Calculated properties

Calculations on an O atom (bonded to 1 In and 3 Zn; 2.74 Å from the defect) at an O vacancy holding two H (charge 0; as two H on metals; the missing O was bonded to 1 In and 3 Zn; nearest metals Zn at 1.9 Å, Zn at 2.1 Å, Zn at 2.2 Å, In at 2.3 Å and Zn at 3.0 Å) in amorphous ternary oxide containing indium and zinc in a mole ratio of 1 to 3 with r2SCAN (remark: not checked against measurements; a learned potential made the glass; with the core hole its sign may differ) yield an initial-state O 1s binding-energy shift (relative to its element's mean in the defect-free film) of 0.20 eV and an initial-state O 1s binding-energy shift (relative to the same atom without the defect) of -0.02 eV.

Calculations on purple plague (AuAl2) (space group Fm-3m) with PBEsol (remark: not checked against measurements) yield an electron-phonon coupling constant λ of 0.332, a transport electron-phonon coupling constant λ_tr of 0.309 and a logarithmic average phonon energy ω_log of 18.3 meV.

Calculations on the isolated neutral C–Sb diatomic system (lowest electronic state found, positive when Sb carries the partial positive charge) with scalar-relativistic r2SCAN yield a dipole moment (0.5 Å apart) of 3.02 D, a dipole moment (0.6 Å apart) of 3.04 D, a dipole moment (0.7 Å apart) of 2.76 D, a dipole moment (0.8 Å apart) of -1.68 D, a dipole moment (0.9 Å apart) of -1.41 D and a dipole moment (1 Å apart) of 0.19 D.

Calculations on missing O atom with Cl added, near the boundary of amorphous Al2O3 on amorphous InGaZnO4 (2.4 Å deep in a-InGaZnO4, measured from interface 1) with HSE06 (remark: one site in one model) yield a net spin moment (charge state +1) of 0.00 μB, a length of the Cl atom's shortest bond, to Ga (charge state +1) of 2.279 Å and an intrinsic atomic orbital (IAO) charge of the Cl atom (charge state +1) of -0.25 e.

With r2SCAN+rVV10, we obtain for the reaction H(g) + H* → H2(g) (abstraction by a radical) at a surface C atom at a step's edge on H-saturated 4H-SiC(0001) with single-bilayer steps (surface supercell of 2.62 nm²) a H-H distance at the transition state (a bond that the reaction forms) of 0.94 Å, a C-H distance at the transition state (a bond that the reaction breaks) of 1.35 Å and a lower bound on the transition state's imaginary frequency of 1145 cm-1.

With transition-state theory on rev-vdW-DF2//r2SCAN+rVV10 (no better than guessing on published processes), we obtain for the initial uptake of HfCl4 with no inhibitor on bare Pt(111) surface relative to amorphous SiO2 with 4.1 OH nm⁻² (precursor pressure of 10 Pa) (remark: this method missed its lab check on sticking probabilities; first steps on ideal surfaces, not a film's selectivity; one patch of a glass that a learned potential made; the limits are for a further step that takes 1 s or no time; the slab has a lower form; this approach missed its lab check on selectivity; uptake on Pt(111) may be too high) a lower limit of log10 of the uptake rate on Pt(111) over that on SiO2 (250 °C) of -2.8, a lower limit of log10 of the uptake rate on Pt(111) over that on SiO2 (350 °C) of -4.3, a upper limit of log10 of the uptake rate on Pt(111) over that on SiO2 (250 °C) of 0.4 and a upper limit of log10 of the uptake rate on Pt(111) over that on SiO2 (350 °C) of 1.0.

With PBEsol, we obtain for H on Sb's site in zinc-blende GaSb (space group F-43m) (charge -2, H relaxed off the site, like an interstitial beside a vacancy) (remark: from a small supercell, whose images affect the defect strongly; the host's gap nearly or wholly closes in this functional; rough, as an atom is too loosely held to be harmonic) a stretching force constant between H and Ga (the nearest Ga among the neighbors of H and of its starting site) of 4.9 eV/Å², a stretching force constant between H and Ga (the 2nd nearest Ga among the neighbors of H and of its starting site) of 4.1 eV/Å², a stretching force constant between H and Sb (the 2 nearest Sb among the neighbors of H and of its starting site) of 0.5 eV/Å² and a stretching force constant between H and Ga (the 3rd to 4th nearest Ga among the neighbors of H and of its starting site) of 0.0 eV/Å².

Calculations on the gas-phase dissociative ionization e⁻ + Zr(OMe)3(SMe) → Zr(OMe)3⁺ + SMe + 2 e⁻ with B2GP-PLYP-D3(BJ)//ωB97X-D3(BJ) (remark: not checked against measurements) yield a thermochemical threshold energy at 0 K of 9.53 eV.